Calculated properties

With DFT-PBEsol, we obtain for a (10-10)-oriented surface of Hf2Mn3Fe [P63/mmc] (film thickness 4.2 Å) a surface energy of 2.79 J/m². With DFT (LDA), we obtain for a (010)-oriented surface of NiCo2Se4 [C2/m] (film thickness 3.5 Å) (remark: doubtful: it includes the strain energy of another functional's geometry) a surface energy of 0.65 J/m². With DFT-r2SCAN, we obtain for the (11-20) surface of TiCo2P2 [P-3m1] (7.2 Å film) a surface energy of 2.09 J/m². With DFT-r2SCAN, we obtain for a (11-20)-oriented surface of Cr2Mn [P-3m1] (film thickness 9.8 Å) a surface energy of 3.45 J/m². With MACE-MPA-0 (machine-learned potential), we obtain for the (100) surface of Ga2BAs3 [I-4m2] (9.4 Å film) a surface energy of 0.46 J/m². With r2SCAN+SOC, we obtain for the (100) surface of Mg2Ru2P [P4/mbm] (9.0 Å film) a surface energy of 1.93 J/m². With DFT-PBEsol, we obtain for a (11-20)-oriented surface of In4AlN2As3 [R3m] (film thickness 3.9 Å) a surface energy of 0.36 J/m². With DFT (LDA), we obtain for a (100)-oriented surface of Ag4Al [I4/m] (film thickness 9.5 Å) (remark: doubtful: it includes the strain energy of another functional's geometry) a surface energy of 1.45 J/m². Calculations on a (11-20)-oriented surface of ordered Ga0.75Al0.25P0.75Sb0.25 [R3m] (film thickness 4.0 Å) with r2SCAN+D4 (remark: doubtful: it includes the strain energy of another functional's geometry) yield a surface energy of 0.68 J/m². Calculations on a (10-11)-oriented surface of BaMg3 [P63/mmc] (film thickness 8.2 Å) with DFT-HSE06 (remark: doubtful: it includes the strain energy of another functional's geometry) yield a surface energy of 0.41 J/m². Calculations on the (001) surface of TiNb4 [C2/m] (8.3 Å film) with DFT-HSE06 (remark: doubtful: it includes the strain energy of another functional's geometry) yield a surface energy of 2.59 J/m². Calculations on the (100) surface of VCr5 [Cmmm] (12.0 Å film) with DFT-r2SCAN yield a surface energy of 3.49 J/m². With DFT-r2SCAN, we obtain for a (111)-oriented surface of cubic ZrPt3 (film thickness 6.9 Å) a surface energy of 1.95 J/m². Calculations on a (010)-oriented surface of Ca2YAu2AgIn3 [Amm2] (film thickness 6.8 Å) with DFT-HSE06 (remark: doubtful: it includes the strain energy of another functional's geometry) yield a surface energy of 0.95 J/m². With DFT-PBEsol, we obtain for a (100)-oriented surface of Mg3Rh2Zn4 [C2/m] (film thickness 16.6 Å) a surface energy of 1.55 J/m². With BEEF-vdW, we obtain for a (11-20)-oriented surface of Ru2PtAg [R3m] (film thickness 4.1 Å) (remark: doubtful: it includes the strain energy of another functional's geometry) a surface energy of 2.00 J/m². Calculations on a (11-20)-oriented surface of Ti2RhN [R-3m] (film thickness 8.7 Å) with DFT-r2SCAN yield a surface energy of 2.33 J/m². Calculations on a (100)-oriented surface of MgCd2O3 [Cmc21] (film thickness 15.8 Å) with DFT-r2SCAN yield a surface energy of 1.03 J/m². Calculations on a (110)-oriented surface of rocksalt RuH (film thickness 7.0 Å) with DFT (LDA) (remark: doubtful: it includes the strain energy of another functional's geometry) yield a surface energy of 2.85 J/m². With DFT-r2SCAN, we obtain for a (010)-oriented surface of Sr2AgAl [P21/m] (film thickness 9.3 Å) a surface energy of 0.66 J/m². Calculations on a (11-20)-oriented surface of ordered Ba0.5Ca0.5Ni2Ge [P-6m2] (film thickness 6.1 Å) with DFT-PBEsol yield a surface energy of 1.25 J/m². Calculations on the (110) surface of Zr3TaSi2 [Fmm2] (4.5 Å film) with DFT-HSE06 (remark: doubtful: it includes the strain energy of another functional's geometry) yield a surface energy of 2.22 J/m². With r2SCAN+D3(BJ)-ATM, we obtain for a (010)-oriented surface of ordered Mg0.5Zn0.5S [Pnma] (film thickness 5.5 Å) (remark: doubtful: it includes the strain energy of another functional's geometry) a surface energy of 0.90 J/m². With EAM (force field), we obtain for a (110)-oriented surface of PdAu8 [I4/mmm] (film thickness 6.1 Å) a surface energy of 1.03 J/m².